- elementary step HCOOH* → HCOO* + H* over Ru(0001) in the presence of 1.3 adsorbed PhEt molecules per nm², 1.59 nm² cell, PhEt: ethylbenzene: optB88-vdW//rev-vdW-DF2 (remark: the same calculation in rev-vdW-DF2 missed its lab check on clean surfaces' barriers) forward activation barrier from the adsorbed reactant 0.21 eV, reverse activation energy relative to the separately adsorbed products 1.45 eV
- cleavage of the BI2–F bond in gas-phase BFI2: ωB97M-V//ωB97X-D3(BJ) (remark: not checked against measurements) bond dissociation energy at 0 K 7.01 eV
- clean C54 TiSi2(001) surface, Ru atom (in O4Ru; bonded to 4 O, and to Si and 2 Ti of the surface) of reacted RuO4 (split into O3Ru (on Si and Ti) and O (on Si and Ti)), θ = 0.64 nm⁻²: r²SCAN ΔSCF on r²SCAN+rVV10 geometries (remark: not checked against measurements; the thin slab distorts; the surface is metastable, as it has a lower form; other products may be lower; less sure for a transition metal in a compound) EB(Ru 3d5/2) + Φ(adsorbate-free surface) − EB(Ru 3d5/2 of Ru bonded to 4 O in gas-phase RuO4) -12.18 eV, initial-state contribution to ΔCEBE(Ru 3d5/2) w.r.t. Ru bonded to 4 O in an isolated RuO4 molecule, with the work function φ of the adsorbate-free slab added -7.97 eV, Ru 3d5/2 binding-energy shift due to final-state effects, relative to ruthenium bonded to 4 oxygen atoms in gaseous RuO4, after adding the work function of the surface without adsorbates -4.21 eV
- CaMgSi2O6 in the amorphous state, reaction Si-O + H2O → Si-OH + H-O of one molecule with one Si-O bond, one bond selected for low ETS, r = 1.7 Å, CN(attacked Si) = 5 O, CN(leaving O) = 2 Si, θ(Si–O–Si) = 126°: transition-state theory on r²SCAN+rVV10 (remark: not checked against measurements; a learned potential made the glass; other bonds change too; the search is unsure in glasses with a metal; includes the molecule's move from another atom, where it may react more easily; no tunnelling or back reaction) common logarithm of the rate constant in s⁻¹ at T = 400 °C, given a molecule neighboring the bond 10.6, common logarithm of the rate constant in s⁻¹ at T = 900 °C, given a molecule neighboring the bond 11.7
- low-density a-InGaZnO4 (ρ = 5.24 g/cm³), O atom (bonded to 2 In and 1 Ga; 3.32 Å from the defect) at an O vacancy holding two H (charge +2; as one H on metal and a hydroxyl; the missing O was bonded to 2 In and 2 Zn; nearest metals Zn at 1.9 Å, Zn at 2.0 Å, In at 2.3 Å, In at 2.7 Å and Ga at 3.5 Å): LAK on r²SCAN geometries (remark: such values missed their lab check; a learned potential made the glass) ¹⁷O C_Q 4.43 MHz
- solid Sc(C8H17N2)3 (C8H17N2 has SMILES CC[N-]C(C)=NC(C)(C)C), molecular solid in P21/c, primitive cell of 4 formula units, assumed to pack like the corresponding gadolinium compound: rev-vdW-DF2 (remark: this method missed its lab check on differences between like compounds; this functional's sublimation energies depend on the pseudopotentials) electronic energy change on sublimation (no vibrational terms) 140.2 kJ/mol, ΔH_sub(298 K) estimated as ΔE_static − 2RT 135.3 kJ/mol, cohesive energy of the crystal relative to unrelaxed molecules 157.3 kJ/mol, negative of the monomer deformation energy in the crystal (−E_def) -17.1 kJ/mol
- the reaction MoH2* → MoH* + H* on Mo(110): harmonic transition-state theory on r²SCAN+rVV10//rev-vdW-DF2 (remark: the same calculation in rev-vdW-DF2 missed its lab check on barriers) log₁₀ of the forward rate constant kf (s⁻¹) at 200 °C 11.6, log₁₀ of the forward rate constant kf (s⁻¹) at 300 °C 11.9, log₁₀ of the forward rate constant kf (s⁻¹) at 400 °C 12.1, common logarithm of the rate constant of the back reaction in s⁻¹ per site, at 300 °C and unit coverages 11.2
- the reaction Cu(iPr-amd)* → Cu(CH3CH(CH3)NC(CH3)NC(CH3)CH3)* + H* on Cu(111), iPr-amd: N,N'-diisopropylacetamidinate: rev-vdW-DF2 C–H distance in the transition state, breaking bond 1.62 angstrom, magnitude of the TS imaginary frequency with the slab atoms held fixed 864 cm-1, q_Bader(ads) at the TS 0.00 e, ZPVE correction to the forward barrier height -0.21 eV